| crystal | symmetry | system | theory | remark | result |
|---|---|---|---|---|---|
| SnMo2CGe2 | I-4m2 | - | r²SCAN | - | volume 19.4 Å³/atom |
| AsTe2 | #12 | +1.5% shear strain between [001] and [010] | PBEsol+D3(BJ) | without LO-TO splitting | top optical phonon 195 cm-1 |
| Hf2Zr2CN3 | Pmmm | - | r²SCAN | - | energy of formation -1.80 eV/atom |
| RuPt4 | R-3m | - | HSE06 | without LO-TO splitting | top optical phonon 231 cm-1 |